DFT results

GGA-PBEsol predicts that Li2BiSbO4 (P2/m, monoclinic) has a harmonic average of the effective mass of holes over crystal directions of 1.111 m_0, a G_Hill of 18.52 GPa, a Young's modulus (Voigt–Reuss–Hill average) of 51.38 GPa, a Poisson's ratio (Voigt–Reuss–Hill average) of 0.387 and a longitudinal sound velocity v_l (polycrystalline) of 3.910 km/s.

rigid-ion Morse (force field) predicts that Ba2SrZr3O9 (P63/mmc, hexagonal) (remark: doubtful: the cell and its end members may not have kept one structure) has an energy of mixing ΔE_mix (reference states: BaZrO3 and SrZrO3, both in space group P63/mmc) of 3.378 meV/atom.

SevenNet-0+D3(BJ) (machine-learned potential) gives ZnSiSb2 (I-42d) (-0.5% biaxial strain in the (100) plane) a lowest optical phonon frequency at Γ (imaginary shown as negative) of 35.48 cm⁻¹.

r2SCAN meta-GGA predicts that Ta3Ni (Pm-3n, cubic) has a ρ_calc of 15.38 g/cm3, a mean nearest-neighbor separation of 2.607 Å, a cell parameter a of 5.065 Å and an average distance from the Ta site to its 14 nearest neighbors of 2.943 Å.

GGA-PBEsol gives MgHgZn2S4 (R3m) (+2.4% biaxial strain in the (0001) plane) a lowest optical phonon frequency at Γ (imaginary shown as negative) of 31.49 cm⁻¹.

HSE06 hybrid DFT predicts that Cs2Ag2HfS4 (C222) has a highest Gamma-point phonon wavenumber of the calculated cell of 372.2 cm⁻¹.

PET-OMAD-S+D3(BJ) (machine-learned potential) gives C3S2 (Cmce, orthorhombic) (at 0.5 gigapascals) (remark: doubtful: it relaxed to a cell whose proportions differ from the given one's by over 8%; without LO-TO splitting) an ω_max(Γ) of 2163 cm⁻¹.

BEEF-vdW gives Ba4PN (P2/m, monoclinic) a D(E) averaged from about 0.2 eV below to about 0.2 eV above E_F of 0.565 states/eV per atom.